Q: What does DFT-PBE give for NaC (sodium carbide) (#142)?
A: The cell length a is 6.781 Å, the lattice parameter c is 12.63 Å, the mass per unit volume is 1.601 g/cm3, the mean distance to the closest neighbouring atom is 1.939 Å, the shortest center-to-vertex distance in the C coordination polyhedron is 1.263 Å and the longest C bond length in the first coordination shell is 1.263 Å.
Experimentally, it has a = 6.756, c = 12.688 Å (tetragonal) and a density of 1.575 g/cm³ (tetragonal).

Q: What does MACE-MPA-0+D3(BJ) (machine-learned potential) give for CdAgPO4 (Cmcm)?
A: The wavenumber of the lowest-lying optical phonon at the Brillouin zone centre (negative if imaginary) is 46.46 cm-1.

Q: What does MACE-MPA-0 (machine-learned potential) give for Li5In3O4 (#8) (remark: without LO-TO splitting)?
A: The highest optical phonon frequency at Γ is 690 cm-1.

Task: estimate the DFT-PBEsol result for Zn2Cu3S5 (#139).
Answer: DOS within ~0.2 eV of EF 0.449 states/eV per atom

Task: estimate the SevenNet-0+D3(BJ) (machine-learned potential) result for Sb2STe2 (#160) (+2.25% equibiaxial strain in (0001)).
Answer: energy relative to the unstrained structure 3.552 meV/atom and average in-plane stress (σxx + σyy)/2 (tensile > 0) 0.871 GPa

Q: What does BLYP give for Nb2SrBaO6 (#123)?
A: The DOS(EF) is 0.256 states/eV per atom.

Task: estimate the LAK result for MoHf (#187) (lattice fixed to that of HfV).
Answer: DOS within ~0.2 eV of EF 1.120 states/eV per atom and mean Fermi speed 3.857 10⁵ m/s

Task: estimate the SevenNet-0 (machine-learned potential) result for Hf2SrPbO6 (#123).
Answer: G_VRH 87.37 GPa, E_VRH 223.2 GPa, c11 323.9 GPa, c12 89.49 GPa, c13 88.98 GPa and c33 322.8 GPa